Computed values

Q: What does PBEsol ΔSCF on r2SCAN+rVV10 geometries give for a C atom (in C5MoO5; bonded to O and Mo; C-O 1.15 Å, C-Mo 2.04 Å; one of 4 alike) of the adsorbed product of the step Mo(CO)6 → Mo(CO)5* + CO on (0001)-oriented β-Si3N4 with surface concentrations of 6.0 × 10¹⁴ NH2/cm² and 6.0 × 10¹⁴ NH/cm² (adsorbed at an areal density of 0.67/nm²) (remark: its lab check passed, but had no case like this; the product may have lower forms)?
A: The EB(C 1s) (adsorbate-free surface E_vac = 0, calibrated to one experimental line) is 290.83 eV.

Task: estimate the r2SCAN result for the Hf–C complex (Hf_Al–C_O) in corundum (aluminum oxide) (charge -1, C1 symmetry, local vibrational mode: the highest of 2) (remark: its lab check passed, but had no case like this).
Answer: harmonic isotope shift ν(¹³C) − ν(¹²C) for substitution of the defect C atom -35.1 1/cm

Q: What does r2SCAN give for Re at the Σ13 (431)[-111] STGB in bcc Mo (one impurity atom per 1.01 nm²) (remark: this method missed its lab check)?
A: The E_seg at the most favorable segregation site, relative to a substitutional site in bulk Mo (negative if bound) is -0.36 eV.

Q: What does HSE06 ΔSCF give for a Si atom (bonded to 3 N at 1.75 to 1.77 Å and 1 Si at 2.42 Å; 1.8 Å from the defect's centre; 2.2 Å into the amorphous Si3N4 from the interface at the Ga face (0001) of GaN) at an N vacancy (charge -1; 1.5 Å into the amorphous Si3N4 from the interface at the Ga face (0001) of GaN) in a stack of Si3N4 on the polar faces of GaN (remark: atoms' shifts narrowly missed their lab check; one small model of the interface; a bond of the stack has broken; the frozen core made Si's shifts 12% too large in test molecules)?
A: The Si 2p BE shift (reference: mean peak position inside the amorphous Si3N4, defect absent) is -1.22 eV.

Task: estimate the ωB97M-V//r2SCAN+rVV10 result for cyclohexene adsorbed on α-cristobalite SiO2(101) with 4.9 single silanols per nm² (coverage 0.61 per nm², intact) (remark: the same calculation in r2SCAN+rVV10 missed its lab check).
Answer: adsorption energy E_ads (negative = exothermic) -0.61 eV

Task: estimate the LAK on r2SCAN geometries result for an In atom (bonded to 5 O; 3.18 Å from the defect) at an O vacancy holding one H (charge +1; as H on metal; the missing O was bonded to 2 In, 1 Ga and 1 Zn; nearest metals Zn at 2.1 Å, Ga at 2.2 Å, In at 2.6 Å, In at 2.7 Å and Ga at 3.3 Å) in amorphous InGaZnO4 of low density (4.75 g/cm³) (remark: such values missed their lab check, which had only other elements; a learned potential made the glass; the sign means little, as η is near 1).
Answer: ¹¹⁵In NQCC (C_Q) -103 MHz

Q: What does TASK on r2SCAN geometries give for As-site-doped GaAs (F-43m) with 8.1×10²⁰ Se atoms per cm³ (3.7% of that sublattice) (regularly spaced neutral dopants, constrained to the pristine r2SCAN cell, no SO coupling) (remark: the same calculation in HSE06 missed its lab check; the Fermi level is uncertain; the sampled k-points may miss some valleys)?
A: The Fermi energy measured from the top of the valence band is 2.230 eV and the optical band gap widening is 0.758 eV.

Q: What does r2SCAN+rVV10 give for wurtzite Ga0.75Sc0.25N with Gd on 12.5% of the cation sites (stress-free, one quasi-random Ga30Sc12Gd6N48 cell, single domain) (remark: not checked against measurements)?
A: The elastic stiffness constant C11 is 252 GPa, the elastic stiffness constant C12 is 140 GPa, the elastic stiffness constant C13 is 120 GPa, the elastic stiffness constant C33 is 205 GPa and the elastic stiffness constant C44 is 73 GPa.